Simulation summary

isolated neutral Ar–Ba diatomic system, lowest-lying state found, central collision (b = 0), energy in the centre-of-mass frame by scalar-relativistic r2SCAN (remark: not checked against measurements) -> distance of closest approach (at 1000 eV) 0.599 Å, distance of closest approach (at 3000 eV) 0.4088 Å
β-Si3N4 in P63/m, N on Si's site, charge 0, spin 1/2, about C1 symmetry, nucleus: Si with 4 N at 1.71 to 1.77 Å, 2.63 Å from the atom with the most spin by PBEsol on HSE06 geometries (remark: the isotropic part lacks core polarization) -> isotropic ²⁹Si hyperfine coupling a -33.1 MHz, axial ²⁹Si hyperfine coupling b (A∥ = a + 2b) -2.31 MHz